Calculations on antipolar orthorhombic (Pbca) Hf0.5Zr0.5O2 with Lu on 3.12% of the cation sites and Ta on 3.12% of the cation sites (stress-free, one quasi-random Hf15Zr15LuTaO64 cell) with r²SCAN+rVV10 yield an ECN(Ta) of 6.7, a mean bond distance of Ta to its bonded neighbours of 2.051 Å, an ECN(O) of 3.4 and a mean bond distance of O to its bonded neighbours of 2.137 Å.